Simulation summary

At the DFT-PBEsol level, Zn2SnGeO6 (R3) shows an a-axis length of 5.161 Å, a lattice parameter c of 13.58 Å, a mass density of 6.649 g/cm^3, an average nearest-neighbor distance of 1.944 Å, a shortest Ge nearest-neighbour distance of 1.894 Å and a distance from Ge to its farthest first-shell neighbor of 1.948 Å.
According to DFT-PBEsol, ordered LiTa₀.₅Nb₀.₅O₃ (#146) (+3.6% axial strain in the [0001] direction) has an a-axis length of 5.085 Å, a lattice parameter c of 14.29 Å, a mass density of 5.976 g/cm^3, an average nearest-neighbor distance of 1.928 Å, a shortest Ta nearest-neighbour distance of 1.903 Å and a distance from Ta to its farthest first-shell neighbor of 2.108 Å.